DFT results

We ran r2SCAN+rVV10//rev-vdW-DF2 on Al(N(CH3)2)3 adsorbed on Al/Ni-terminated NiAl(110) precovered with 2.4 dmap per nm² (1.64 nm² cell, dmap: 1-dimethylamino-2-propoxide) (remark: the same calculation in rev-vdW-DF2 missed its lab check on clean surfaces; the surface itself rearranges; the layer rearranges into a higher form than its reference, and a lower one may exist; the layer has a lower arrangement that the search missed) and found that its adsorption energy ΔE_ads (exothermic negative) is -0.77 eV and its coverage-induced change in adsorption energy from the clean surface (positive if weaker) is 1.99 eV.
We ran rev-vdW-DF2 on CH₃CHCH₃(a) → CH₃CHCH₂(a) + H(a) on Ti₅Si₃(0001)-Si/Ti (remark: this method missed its lab check; the program warned about an electronic state; the barrier may be too low, as DFT didn't follow the whole path) and found that its forward activation barrier from the adsorbed reactant is 0.82 eV.
When the reaction MoBr4* → MoBr3* + Br* on Mo(110) precovered with 14.3 Zn per nm² (1.12 nm² cell) is calculated with harmonic transition-state theory on RPBE//rev-vdW-DF2 (remark: may be too fast, as any rise to the separated fragments isn't counted), the log10 k_f(200 °C) in s⁻¹ is 6.2, the log10 k_f(300 °C) in s⁻¹ is 7.4, the log10 k_f(400 °C) in s⁻¹ is 8.3 and the log10 of the reaction probability per gas-surface collision at 300 °C is -4.5.
We ran HSE06 on r2SCAN geometries on an In atom (bonded to 5 O; 3.33 Å from the defect) at an O vacancy (charge 0; the missing O was bonded to 2 In and 1 Ga; nearest metals Ga at 1.6 Å, In at 1.8 Å, In at 2.5 Å, In at 3.3 Å and In at 3.5 Å) in amorphous In-Ga-Zn oxide (In:Ga:Zn = 4:1:1) (remark: such values missed their lab check, which had only other elements; a learned potential made the glass) and found that its ¹¹⁵In quadrupole coupling C_Q (eQV_zz/h) is -252 MHz.
When Be on Ga's site next to a vacancy of Ga in wurtzite GaN (space group P63mc) (in its lowest form at each charge) is calculated with HSE (remark: not checked against measurements), the formation energy change ΔE_form at the VBM for defect charge -2 and a -1.5% hydrostatic change in cell volume is -68 meV, the formation energy change ΔE_form at the VBM for defect charge -2 and a +1.5% hydrostatic change in cell volume is 43 meV, the change in defect formation energy at -2% biaxial strain in the (001) plane for charge state -2, with the Fermi level at the VBM is -343 meV, the change in defect formation energy at +2% biaxial strain in the (001) plane for charge state -2, with the Fermi level at the VBM is -142 meV, the formation enthalpy change of the defect in charge state -2 with uniaxial loading along [100] to -1% strain, preferred orientation, Fermi energy at the valence-band edge is -134 meV and the formation enthalpy change of the defect in charge state -2 with uniaxial loading along [100] to +1% strain, preferred orientation, Fermi energy at the valence-band edge is -60 meV.
We ran HSE06 on r2SCAN geometries on an O atom (bonded to 1 In and 2 Ga; 3.60 Å from the defect) at interstitial H (charge -1; as H on metal; nearest metals Ga at 1.6 Å, Ga at 1.8 Å, Ga at 2.9 Å, Ga at 3.1 Å and In at 3.2 Å) in amorphous ternary oxide containing indium and gallium in a mole ratio of 1 to 2 (remark: such values missed their lab check; a learned potential made the glass; usually not the lowest form at this charge; includes a lasting rearrangement of the glass) and found that its oxygen-17 quadrupolar coupling C_Q is 5.52 MHz.
When Si-H cleavage by OH⁻(aq) in SiH(SiH₃)F-H (cluster model for Si) (3 additional explicit H₂O, etchant at 1 mol L⁻¹, associative reaction path) is calculated with PBE0-D3(BJ)/SMD//B3LYP-D4 (remark: this method missed its lab check; in ωB97M-V/SMD it lies below a neighboring minimum, so is no barrier from that side), the ΔG‡ for H transfer via TS3 measured from the separated reactants at 25 °C is 11.7 kJ mol⁻¹.
We ran r²SCAN on an O atom (bonded to 3 Ga; 3.62 Å from the defect) at interstitial H (charge +1; as a hydroxyl; nearest metals Ga at 2.4 Å, Ga at 2.4 Å, Ga at 2.5 Å, Ga at 2.5 Å and Ga at 2.6 Å) in amorphous Ga2O3 (remark: such values missed their lab check; a learned potential made the glass) and found that its oxygen-17 quadrupolar coupling C_Q is 5.53 MHz and its quadrupole asymmetry parameter η is 0.56.
When Ge–O bond cleavage in Ge(OH)₃-OGe(OH)₃ (a cluster model of GeO₂) by OH⁻ in aqueous solution (6 additional explicit H₂O, etchant at 1 mol L⁻¹, associative reaction path) is calculated with PBE0-D3(BJ)/SMD//B3LYP-D4 (remark: this method missed its lab check; the change with temperature is unreliable), the log10 of the reaction rate per bond in 1/s from the Eyring equation at 80 °C with 1 M etchant is 10.3.
When the TaI₅* → TaI₄* + I* step on Al-terminated Al₃Ta(110) at a CH₃ precoverage of 7.2 nm⁻² (surface cell area 1.4 nm²) is calculated with RPBE//rev-vdW-DF2 (remark: the layer has a lower arrangement that the search missed; the layer rearranges into a higher form than its reference, and a lower one may exist; only an estimate, as no saddle converged; it binds differently on the clean surface), the E_TS(covered) − E_TS(clean), both relative to the gas phase is 1.86 eV.
When the reaction Ru(C2H5)Cp(CO)2* → RuCp(CO)2* + C2H5* on Ru(0001) precovered with 7.5 CO per nm² (surface cell area 1.59 nm²) is calculated with RPBE//rev-vdW-DF2, the apparent activation energy relative to the gas-phase reactant is 2.34 eV and the E_TS(covered) − E_TS(clean), both relative to the gas phase is 2.04 eV.
We ran TASK on interstitial O near the interface of nitrided SiO2 on Si(110) (1.9 Å into the Si from interface 1, bonded to 2 Si at charge 0) (remark: one site in one model; shallow levels aren't counted) and found that its stable charge state throughout the Si band gap is 0.00 e.